Calculations on acetylacetone (enol) adsorbed on Si(111), with one H on each top Si atom (molecular adsorbate, areal density 0.87 nm⁻²) with r2SCAN+rVV10 (remark: at best metastable, as a reacted form is lower in r2SCAN+rVV10) yield a shortest non-bonded adsorbate C to surface H distance of 2.74 Å. Calculations on AlH₃Br adsorbed on the Mo (110) facet with optB88-vdW//rev-vdW-DF2 (remark: the same calculation in rev-vdW-DF2 missed its lab check; a bond is so stretched that an adsorbate may be little more than its pieces; some starts fell apart, so it may be short-lived) yield a formation energy E_f with respect to solid aluminum and gaseous HBr and H₂ of -3.91 eV. Calculations on the reaction O-H* + HfCl4 → O-HfCl3* + HCl at a full inhibitor layer of bis(dimethylamino)dimethylsilane (bound by SiMe2(NMe2)2 + H* → SiC4H12N* + C2H7N; 2.1 per nm²), less one molecule per cell, on amorphous SiO₂ film surface with an areal OH density of 4.1/nm² (at a gas pressure of 10 Pa, in a 1.45 nm² simulation cell) with transition-state theory on optB88-vdW//r2SCAN+rVV10 (remark: not checked against measurements; an unconfirmed saddle; one patch of a glass that a learned potential made; the reference layer relaxed to a lower form; the slab has a lower form; with estimated vibrations) yield an Arrhenius activation energy for reaction from the adsorbed state (250 °C) of 0.60 eV, a log10 k_fwd (k_fwd in s⁻¹, adsorbed reactant) at 250 °C of 7.3 and a log10 of the reaction probability per impingement at T = 250 °C of -0.5. Calculations on SiF₃I* → SiF₃* + I* on the Si-terminated NbSi₂(101̄2) surface with RPBE//rev-vdW-DF2 (remark: not checked against measurements) yield an energy of reaction with all species adsorbed separately of -1.09 eV. With a collision-limit estimate on CCSD(T)//PBE0-D3(BJ), we obtain for the gas-phase reaction Zn(SMe)2 → Zn(SMe) + SMe (remark: not checked against measurements) an upper limit of log10 k∞ (k∞ in s⁻¹) at 200 °C of -17.6, an upper limit of log10 k∞ (k∞ in s⁻¹) at 300 °C of -11.2 and an upper limit of log10 k∞ (k∞ in s⁻¹) at 400 °C of -6.8. Calculations on the gas-phase dissociation Ti(NEtMe)4⁺ → Ti(NEtMe)3 + NEtMe⁺ (rearranged) with ωB97M-V//ωB97X-D3(BJ) (remark: not checked against measurements) yield a dissociation energy at 0 K of 1.75 eV. Calculations on the gas-phase proton-transfer reaction Rh(CH₂CHCH₂)₃ + N₂H₄ → Rh(CH₂CHCH₂)₂(NH₂NH) + CH₃CHCH₂ with r2SCAN-D4//ωB97X-D3(BJ) (remark: the same calculation in ωB97M-V missed its lab check on transition metals' reaction enthalpies) yield a ΔH_rxn at 298 K of 7.4 kJ/mol. With RPBE//rev-vdW-DF2, we obtain for Si(CH₃)₂(CHCH₂) adsorbed on the Cu (111) facet (remark: the same calculation in rev-vdW-DF2 missed its lab check) a reaction energy to form it from the gases CH₄, SiH₄ and H₂ of 3.69 eV. With scalar-relativistic PBE0, we obtain for a two-atom system of uncharged K and Bi in free space (lowest potential curve found, separated-atom asymptote set to zero) (remark: not checked against measurements) a V(r = 0.3 Å) of 9057.9 eV, a V(r = 0.35 Å) of 6111.1 eV, a V(r = 0.4 Å) of 4233.3 eV, a V(r = 0.45 Å) of 3010.9 eV, a V(r = 0.5 Å) of 2205.7 eV and a V(r = 0.6 Å) of 1265.4 eV. With PBE0-D3(BJ)//ωB97X-D3(BJ), we obtain for the gas-phase dissociative electron attachment e⁻ + CH2ClCH2Cl → CH2ClCHCl + H⁻ (parent molecule: 1,2-dichloroethane) (remark: not checked against measurements) a thermochemical onset at 0 K of 3.35 eV. Calculations on the ligand transfer F* + BCl3 → Cl* + BFCl2, which hands Cl to a top Zr atom (originally bonded to 5 F and 3 O) on surface-fluorinated monoclinic ZrO₂(1̄11) (F coverage: 18.0 atoms/nm²) (surface area of 1.33 nm² per cell) with r2SCAN+rVV10 (remark: the starting site has a lower form; the surface is metastable, as it has a lower form) yield a Cl-Zr distance of the newly formed bond in the product of 2.36 Å. Calculations on gaseous NbF4(NCO) (name: tetrafluoro(isocyanato)niobium) with ωB97X-D3(BJ) yield a zero point energy (ZPE) of 0.615 eV and a highest vibrational frequency in the harmonic approximation of 2366 cm^-1.